DFT results

| crystal | symmetry | system | theory | remark | result |
|---|---|---|---|---|---|
| MnCoFe$_6$Pt$_2$Ni$_6$ | Cm | - | SevenNet-0 (machine-learned potential) | - | average volume per atom 12 Å³ per atom |
| SnSeS | Pc | - | r2SCAN+D3(BJ) | - | effective mass of electrons 0.27 mₑ |
| TiRhCoSn | F$\bar{4}$3m | - | DFT (PBEsol) | not the ground state | softest optical mode frequency at q = 0 (negative if unstable) 158.8 cm-1 |
| In$_3$SbSe$_2$ | I4/mmm | In$_{\mathrm{Sb}}^{0}$, 30-atom cell, from the pure elements | AM05 | doubtful: it includes the strain energy of another functional's geometry | E$_f$ 0.4 eV |
| Nb3Mo2Ru | - | (010) film, about 14 Å thick ({110} on the underlying cubic axes), with Co for the outermost Ru | DFT (PBEsol) | - | DOS within ~0.2 eV of E$_F$ 0.830 states/eV per atom; electron spin polarization in an energy window around E$_F$ 0.17 % |
| HgGeSe | P3m1 | (11$\bar{2}$0) facet, 3.9 Å film | DFT (PBEsol) | - | calculated lowest direct bandgap 1.194 eV |
| Sr$_2$CuO$_2$Cl$_2$ | I4/mmm | V$_{\mathrm{Sr}}^{0}$, 35-atom cell, from the pure elements | r2SCAN+D3(BJ) | - | E$_f$ 7.5 eV |
| Pt2SSe2Te | P21 | sheet, 1 layer | mTASK | doubtful | ionization energy 5.7 eV |
| MgSeO4 | I-4 | As substituting for O, 1 in 16 | TPSS | - | net spin magnetic moment per cell 1 μB; maximum spin magnetic moment on a single atom 0.406 μB |
| Nb$_6$CN$_2$ | P$\bar{3}$1m | (10$\bar{1}$0) facet, 18.4 Å film | HSE06 hybrid DFT | - | calculated band gap 0.0 eV |
| 2H-WS$_2$ | - | Co$_{\mathrm{W}}$, 1 in 8 | r2SCAN+D3(BJ) | - | maximum spin magnetic moment on a single atom 1.974 μB |
| YB6 | Pm-3m | Dy substituting for Y, 1 in 8 | DFT (PBEsol) | - | a-axis lattice constant 4.077 Å; average nearest-neighbor distance at the 24-coordinate dopant site 2.996 Å; ΔV$_{atom}$/V$_{atom}$ 0.153 % |
| Ni$_4$CuIn | F$\bar{4}$3m | N$_{\mathrm{i}}^{0}$, 24-atom cell, from the pure elements | DFT (PBEsol) | not the ground state; doubtful | E$_f$ 0.9 eV |
| Nb$_3$Mo$_3$Pt$_2$ | R32 | - | DFT (PBEsol) | - | mixing enthalpy with respect to Pm$\bar{3}$n Mo$_3$Pt and Pm$\bar{3}$n Nb$_3$Pt -10.09 meV atom⁻¹ |
| hcp Ru | P63/mmc | Ta substituting for Ru, 1 in 36 | r2SCAN+SOC | - | DOS within ~0.4 eV of E$_F$ 0.794 states/eV per atom |
| AuAg | P$\bar{6}$m2 | Cd$_{\mathrm{Au}}$, 8.33% Cd | r2SCAN meta-GGA | - | DOS within ~0.4 eV of E$_F$ 0.225 states/eV per atom |
| Cs$_2$CdAsH | P2$_1$/m | - | DFT (PBEsol) | doubtful | hole effective mass m$_h$* harmonically averaged over directions 2.503 mₑ |
| Ba$_2$CuGa$_3$Ge$_4$ | C222 | Si$_{\mathrm{Ga}}$ (4-fold site), 1 in 9 | SG4 | - | DOS within ~0.4 eV of E$_F$ 0.330 states/eV per atom |
| Cd$_3$Zn$_4$O$_7$ | Cm | - | HSE06 hybrid DFT | - | a-axis lattice constant 14.69 Å; lattice parameter b 3.357 Å; lattice constant c 8.297 Å |
| Y$_2$Sb | P4/nmm | (100) facet, 8.8 Å film | HSE06 hybrid DFT | doubtful: it includes the strain energy of another functional's geometry | surface energy σ 1.0 J m-2 |
| Pb4SSe3 | C2/m | (010) surface, 10.7 Å film | PET-MAD-S 1.6 (machine-learned potential) | - | surface energy σ 0.4 J m-2 |
| Ti$_3$AlO | Cmcm | (110) facet, 8.7 Å film | r2SCAN+D3(BJ) | - | surface energy σ 2.6 J m-2 |
| CsYZnTe3 | Cmcm | Bi substituting for Y, 1 in 6 | MS-B86bl | doubtful: it includes the strain energy of another functional's geometry | energy of substitution 3.5 eV |
| TiWMn$_4$ | F$\bar{4}$3m | V$_{\mathrm{Ti}}^{0}$, 24-atom cell | MS-B86bl | - | DOS within ~0.4 eV of E$_F$ 1.242 states/eV per atom |